Calculated properties

At the ωB97M-V//r²SCAN+rVV10 level, the reaction Si-H* + Ru(dmbd)(CO)3 → Si-Ru(CO)3(dmbd·H)* (Ru(dmbd)(CO)3 = tricarbonyl(2,3-dimethylbutadiene)ruthenium) on 4H-SiC(0001), with one H on each top Si atom (0.98 nm² cell) (remark: not checked against measurements; on the hexagonally stacked one of this polytype's two terraces) shows a reaction energy before product desorption, relative to the separated reactants of 1.08 eV.